Calculated properties

With r2SCAN with HSE06 band edges, we obtain for a platinum dopant on an aluminum site (Pt_{Al}) in monoclinic ScAl₇N₈ (No. 8) (ordered alloy structure, 2a position with 4 bonds to N averaging 1.91 Å in the host, growth conditions minimizing the defect formation energy, μ − μ(element) = -0.39 eV for Pt and -2.23 eV for Al) (remark: the host itself is unstable; the chemical potentials are unsure; not checked against measurements) a formation energy with Fermi level at valence band top (charge +2) of 2.33 eV, a formation energy with Fermi level at valence band top (charge +1) of 3.40 eV, a formation energy with Fermi level at valence band top (charge 0) of 5.32 eV, a formation energy with Fermi level at valence band top (charge -1) of 8.16 eV, a formation energy with Fermi level at valence band top (charge -2) of 11.55 eV and a formation energy with Fermi level in mid gap of 5.32 eV. With HSE06 on r2SCAN geometries, we obtain for a Ga atom (bonded to 4 O at 1.83 to 1.84 Å) in amorphous In-Ga-Zn-O (In:Ga:Zn = 1:2:1) (pristine, quenched model 6) (remark: such values missed their lab check; a learned potential made the glass) a quadrupole coupling C_Q of ⁷¹Ga of 17.0 MHz. With HISS, we obtain for a regular Si-Si bond with added OH near the interface of nitrided SiO2 on Si(001) (1.2 Å from interface 1 on the Si side) (remark: one site in one model; a lower structure may be missing; not checked against measurements) a binding energy (positive if bound) relative to a free OH radical (Fermi level at the VBM of Si) of 4.22 eV, a binding energy (positive if bound) relative to a free OH radical (Fermi level at mid-gap of Si) of 3.51 eV and a binding energy (positive if bound) relative to a free OH radical (Fermi level at the CBM of Si) of 2.81 eV. Calculations on the reaction NbBr5* + Si* → NbBr4* + SiBr* on Si-terminated NbSi2(10-12) precovered with 13.7 Si per nm² (1.53 nm² cell) with harmonic transition-state theory on r2SCAN+rVV10//rev-vdW-DF2 (remark: the same calculation in rev-vdW-DF2 missed its lab check on clean surfaces' barriers; the surface itself rearranges; the layer has a lower arrangement that the search missed; may be too fast, as any rise to the separated fragments isn't counted) yield a log10 of the forward rate constant in s⁻¹ (200 °C, per site at unit coverages) of 2.2, a log10 of the forward rate constant in s⁻¹ (300 °C, per site at unit coverages) of 4.1 and a log10 of the forward rate constant in s⁻¹ (400 °C, per site at unit coverages) of 5.5. With PBEsol, we obtain for a-Ti₆₀Al₁₅C₂₅ (from a melt-quench simulation) (remark: some light atoms bonded to each other; a learned potential made the glass) a shortest distance from Al to the nearest Al of 2.49 Å, a shortest distance from Al to the nearest C of 1.96 Å, a shortest distance from Al to the nearest Ti of 2.53 Å, a shortest distance from C to the nearest C of 1.43 Å, a shortest distance from C to the nearest Ti of 1.97 Å and a shortest distance from Ti to the nearest Ti of 2.38 Å. With r²SCAN, we obtain for the 15 non-hydroxyl O atoms (those within 4 Å of the defect) at interstitial H (charge +1; as a hydroxyl; nearest metals Ga at 2.5 Å, Ga at 2.6 Å, Ga at 3.1 Å, Ga at 3.4 Å and Ga at 3.5 Å) in amorphous Ga-Zn-O with Ga:Zn = 5:1 (remark: not checked against measurements; a learned potential made the glass; without the cell's charged background, about 0.2 eV higher per unit of positive charge) a mean initial-state O 1s binding-energy shift (relative to the same atoms without the defect) of 0.18 eV. Calculations on a cadmium dopant on a hafnium site (Cd_{Hf}) in baddeleyite-type HfO₂ (charge -1, spin 1/2, about C1 symmetry, nucleus: O with 3 Hf at 2.13 to 2.20 Å and 1 Cd at 2.35 Å, 2.67 Å from the atom with the most spin) with DD-PBE0 on HSE06 geometries (remark: this charge is never the stable one) yield an isotropic ¹⁷O hyperfine coupling a of -4.20 MHz, an axial ¹⁷O hyperfine coupling b (A∥ = a + 2b) of -5.52 MHz, a quadrupole coupling eQVzz/h of ¹⁷O of -0.78 MHz and a net spin on the atom (in its Voronoi cell) of 0.030 electrons. Calculations on an O atom (bonded to 1 In, 1 Ga and 1 Zn; 3.18 Å from the defect) at interstitial H (charge -1; as H on metal; nearest metals Ga at 1.7 Å, Zn at 1.7 Å, Ga at 2.5 Å, In at 3.5 Å and In at 3.6 Å) in amorphous In-Ga-Zn oxide (In:Ga:Zn = 2:3:1) with r²SCAN (remark: not checked against measurements; a learned potential made the glass; usually not the lowest form at this charge; includes a lasting rearrangement of the glass; without the cell's charged background, about 0.2 eV higher per unit of positive charge; with the core hole its sign may differ) yield an initial-state O 1s binding-energy shift (relative to its element's mean in the defect-free film) of 0.02 eV and an initial-state O 1s binding-energy shift (relative to the same atom without the defect) of 0.08 eV. Calculations on an ordered monolayer of the phosphonic acid C2H7O3P (R-PO(OH)2 → RPO3H* + ½ H2, R = ethyl) on bare Rh(111) (4.02 molecules per nm², 1 per cell) with rev-vdW-DF2 (remark: this kind of calculation missed its lab check) yield a monolayer thickness (from the uncoated surface's top atom to the molecules', not counting H) of 4.5 Å. Calculations on the band of the antisymmetric B-Cl stretch of Cl bonded to B (mixed with the skeletal bend at B bonded to two Cl and O; one mode per cell) at the reacting site after the step O-SiMe3* + BCl3 → O-BCl2* + SiMe3Cl (earlier: SiMe3(NMe2) binds at O-H and loses NMe2 as HNMe2) on α-cristobalite SiO₂(101) slab bearing 4.9 single silanols (≡Si-OH) per square nanometer of surface (computational cell 1.6 nm² in area) with PBEsol (remark: such values missed their lab check in r2SCAN+rVV10; the product may have lower forms) yield a harmonic wavenumber of 895 cm-1. With harmonic transition-state theory on RPBE//rev-vdW-DF2, we obtain for the reaction Ru(acac)2(CO)₂* → Ru(acac)2(CO)* + CO* on Ru(0001) precovered with 13.2 Al per nm² (1.59 nm² cell, acac: acetylacetonate) (remark: the surface itself rearranges; the barrier may be far too high, as the path may not begin at the reactant's lowest pose; the search may have missed a lower arrangement of the layer; may be too fast, as any rise to the separated fragments isn't counted) a log10 of the forward rate constant in s⁻¹ (200 °C) of -1.5, a log10 of the forward rate constant in s⁻¹ (300 °C) of 1.1 and a log10 of the forward rate constant in s⁻¹ (400 °C) of 3.0. Calculations on the reaction Al(N(CH3)2)2(MeCp)* → Al(N(CH3)2)2* + (MeCp)* on Al-terminated D023-ZrAl3(110) with rev-vdW-DF2 (remark: this method puts whole depositions too far uphill) yield a reaction energy (each species adsorbed separately) of -0.24 eV. Calculations on gaseous Ti(CH2Ph)Cl3 (name: (benzyl)trichlorotitanium) with binary-encounter-Bethe (BEB) theory on G0W0 levels//ωB97X-D3(BJ) (remark: not checked against measurements) yield a total electron-impact ionization cross section at 70 eV of 30.3 Å², a total electron-impact ionization cross section at 100 eV of 29.3 Å², a total electron-impact ionization cross section at 200 eV of 23.0 Å², a total electron-impact ionization cross section at 500 eV of 13.3 Å² and a total electron-impact ionization cross section at 1000 eV of 8.06 Å². Calculations on the etch step (*Ge)2(*GeH)Ge(OH) + H2O(g) → (*Ge)2Ge(OH)2 + *GeH2 (H2O breaking the Ge-Ge dimer bond) on Ge(100)-(2×1), with one OH and one H on each dimer, and every OH on the same side of the row (at the Ge that starts bonded to O at 1.80, Ge at 2.44, Ge at 2.45 and Ge at 2.51 Å, whose 2.51 Å bond breaks, 1.28 nm² cell) with r2SCAN+rVV10 yield a length of the new Ge-O bond in the product of 1.79 Å and a length of the new Ge-H bond in the product of 1.53 Å. With HSE06-D3//r2SCAN+rVV10, we obtain for CO₂ on bare wurtzite-structured ZnO(101̄0) (intact molecule, surface coverage 0.75 nm^-2) an adsorption energy (negative if bound) of -1.30 eV. With HSE06 on r2SCAN geometries, we obtain for an O atom (bonded to 4 In; 3.11 Å from the defect) at an O vacancy holding one H (charge +1; as H on metal; the missing O was bonded to 1 In, 1 Ga and 1 Zn; nearest metals Ga at 1.8 Å, Zn at 2.0 Å, In at 2.2 Å, In at 3.3 Å and In at 3.7 Å) in amorphous In-Ga-Zn oxide (In:Ga:Zn = 10:1:1) (remark: such values missed their lab check; a learned potential made the glass; the structure isn't a minimum in HSE06) a quadrupole coupling C_Q of ¹⁷O of -1.71 MHz. With HSE06 ΔSCF on r2SCAN+rVV10 geometries, we obtain for a Si atom (in SiH2; bonded to 2 H, and to 2 O of the surface) of the adsorbed product of the step SiH3* → SiH2* + H* (earlier: SiH3(NiPr2) dissociates at its bond to NiPr2) on bare anatase TiO2(101) (coverage 0.86 per nm²) (remark: not checked against measurements; the product may have lower forms) a core-level Si 2p3/2 binding-energy shift (relative to Si bonded to 3 H and N in gaseous SiH3(NiPr2)) of 0.67 eV. With one-shot HSE06 on r2SCAN+rVV10 orbitals and geometries, we obtain for a slab model of the monoclinic Hf₀.₅Zr₀.₅O₂ (001) surface (P21/c, free-standing, 6 cation layers) (Hf and Zr on alternating planes, each surface covered with 2 HF per 27 Å² cell) (remark: not checked against measurements; sensitive to the arrangement of H; the k-mesh can miss a band edge) an electron affinity (from the bulk band edge, face with the lower vacuum level) of 2.66 eV. With RPBE on r2SCAN geometries, we obtain for vacancy-mediated silicon diffusion in hexagonal VN (No. 187) (substitutional on the N site, paired with V_N) (remark: not checked against measurements; a structure wasn't relaxed in its final electronic state; an upper bound; activation energies built on it missed their lab check) a migration barrier (within the (001) plane) of 3.38 eV, a upper bound on the migration barrier (in all three dimensions) of 4.29 eV and a top of the highest hop in which the guest moves (above the lowest guest-vacancy pair) of 1.61 eV. With LAK on r2SCAN geometries, we obtain for an O atom (bonded to 1 Ga and 3 Zn; 3.50 Å from the defect) at interstitial H (charge +1; as a hydroxyl; nearest metals Zn at 2.5 Å, Zn at 2.6 Å, In at 2.8 Å, In at 2.8 Å and In at 3.2 Å) in amorphous In-Ga-Zn-O (In:Ga:Zn = 2:1:2) (remark: such values missed their lab check; a learned potential made the glass; includes a lasting rearrangement of the glass) a quadrupole coupling C_Q of ¹⁷O of 3.77 MHz. With r2SCAN+rVV10, we obtain for a single NO molecule on freestanding graphene with a pore formed by removing one six-carbon ring and substituting O for the 6 edge atoms (translocation transition state) a harmonic wavenumber of the guest with the sheet held still (highest mode) of 1962 cm-1, a harmonic wavenumber of the guest with the sheet held still (2nd highest mode) of 197 cm-1, a harmonic wavenumber of the guest with the sheet held still (3rd highest mode) of 173 cm-1, a harmonic wavenumber of the guest with the sheet held still (4th highest mode) of 109 cm-1 and a harmonic wavenumber of the guest with the sheet held still (5th highest mode) of 102 cm-1. Calculations on the product complex of the gas-phase ligand exchange InF3 + BBr3 → InBrF2 + BBr2F (singlet) with ωB97M-V//ωB97X-D3(BJ) (remark: not checked against measurements) yield an enthalpy at 298 K relative to the separated reactants of -231.6 kJ/mol. With transition-state theory on r2SCAN+rVV10, we obtain for the etch step CH2F2(g) → CH2F (on 1 Si) + F (on 1 Si) (CH2F2 breaking its C-F bond) on Si(111)-(2×2) adatom and rest-atom structure, clean (periodic surface cell, 1.54 nm² in area) (remark: not checked against measurements) a log10 of the rate of crossing the barrier in s⁻¹ (from the gas at 1 Torr, per free site, 25 °C) of -6.2, a log10 of the rate of crossing the barrier in s⁻¹ (from the gas at 1 Torr, per free site, 250 °C) of -2.8, a log10 of the rate of crossing the barrier in s⁻¹ (from the gas at 1 Torr, per free site, 600 °C) of -0.7, a log10 of the rate constant of crossing the barrier in s⁻¹ (from the adsorbed state, 25 °C) of -0.5, a log10 of the rate constant of crossing the barrier in s⁻¹ (from the adsorbed state, 250 °C) of 4.6 and a log10 of the rate constant of crossing the barrier in s⁻¹ (from the adsorbed state, 600 °C) of 7.4. With HISS, we obtain for interstitial H in BN (F-43m) (net spin 1 μB at charge 0 and 0 μB at charge -1, in a metastable form at charge 0) (remark: such barriers missed their lab check, and real ones can be far lower) a classical capture barrier from the configuration-coordinate curves (electron capture at charge 0) of 0.89 eV, a Marcus capture barrier (electron capture at charge 0) of 0.06 eV and a Marcus capture barrier (hole capture at charge -1) of 0.90 eV. Calculations on a Ga atom (neighbours O at 1.81, 1.81, 1.84 and 1.87 Å; nearest metal Zn at 2.98 Å; 5.05 Å from the defect) at an O vacancy holding one H (charge 0; as H on metal; the missing O was bonded to 1 In, 1 Ga and 2 Zn; nearest metals Ga at 2.0 Å, Zn at 2.2 Å, In at 2.3 Å, Zn at 2.4 Å and In at 3.5 Å) in amorphous InGaZnO4 with HSE06 on r2SCAN geometries (remark: not checked against measurements; a learned potential made the glass; it may ionize in a larger cell; this method's Ga and In couplings were 30 to 70% too small in two measured radicals; the isotropic part lacks core polarization; this form is never the stable one in HSE06) yield an isotropic ⁶⁹Ga hyperfine coupling of 94.0 MHz, a principal ⁶⁹Ga hyperfine value (smallest in size) of 92.0 MHz, a principal ⁶⁹Ga hyperfine value (middle in size) of 92.0 MHz and a principal ⁶⁹Ga hyperfine value (largest in size) of 99.0 MHz. Calculations on nonpolar orthorhombic Pbcn HfO₂ co-doped with 6.25% La on the cation sublattice and 3.12% H on the anion sublattice (fully relaxed, single Hf₃₀La₂O₆₂H₂ SQS) with HSE06 on r2SCAN+rVV10 geometries (remark: not checked against measurements) yield a theoretical band gap (counting any defect levels) of 6.20 eV. Calculations on an O atom (bonded to 3 In and 1 Zn; 3.09 Å from the defect) at an O vacancy (charge +2; the missing O was bonded to 3 In; nearest metals In at 1.9 Å, In at 2.0 Å, In at 2.2 Å, In at 3.7 Å and In at 3.9 Å) in amorphous In-Zn-O with In:Zn = 5:1 with LAK on r2SCAN geometries (remark: such values missed their lab check; a learned potential made the glass) yield a quadrupole coupling C_Q of ¹⁷O of -1.47 MHz. With HSEsol, we obtain for the gallium–copper complex (Ga_{As}–Cu_{Ga}) in cubic GaAs (lowest-energy configuration for each charge state) a relaxation volume (charge -1, Fermi level at the valence band top) of -1.7 Å³, a relaxation volume (charge -1, Fermi level at the conduction band bottom) of -19.3 Å³, a slope of the formation energy with tensile biaxial strain in the (001) plane (charge -1, Fermi level at the valence band top, minimum over orientations) of -16 meV/%, a slope of the formation energy with tensile biaxial strain in the (001) plane (charge -1, Fermi level at the valence band top, maximum over orientations) of 22 meV/%, a slope of the formation energy with tensile strain under uniaxial stress along [110] (charge -1, Fermi level at the valence band top, minimum over orientations) of -70 meV/% and a slope of the formation energy with tensile strain under uniaxial stress along [110] (charge -1, Fermi level at the valence band top, maximum over orientations) of 54 meV/%. Calculations on thermal ALD of MoSi2 on Si-terminated hexagonal MoSi2(10-11) from MoBr4, then SiH3Cl (doses: 10 Pa for 2 s then 100 Pa for 10 s, with 5 s purges) with a mean-field microkinetic model on optB88-vdW//rev-vdW-DF2 (worse than guessing on published processes) (remark: this model missed its lab check; growth from the precursor alone may be false; some by-products' volatility is assumed; saturation is unsure, as dense layers rebuild the surface; a dose's limit may be the assumed depth at some temperatures) yield a lowest temperature of the ALD window (scanned from 50 to 400 °C) of 300 °C and a highest temperature of the ALD window (scanned from 50 to 400 °C) of 400 °C. Calculations on gaseous AsN (name: arsenic mononitride) with G0W0@ωB97X-D3(BJ)//ωB97X-D3(BJ) (remark: not checked against measurements) yield a binding energy of occupied level 4 (counted from the highest, with levels of like energy grouped) of 25.3 eV. Calculations on the reaction Cu(P(CH3)3)Cp(g) + 1/2 H2(g) → Cu(s) + CpH(g) + P(CH3)3(g) with CCSD(T) with measured sublimation enthalpies yield a reaction enthalpy at 298 K of 0.26 eV. With DD-r2SCAN, we obtain for Mg on In's site next to a vacancy of In in bixbyite In2O3 (Ia-3) (in its lowest form at each charge) (remark: not checked against measurements) a relaxation volume (charge -1, Fermi level at the valence band top) of -1.8 Å³ and a relaxation volume (charge -1, Fermi level at the conduction band bottom) of -7.5 Å³.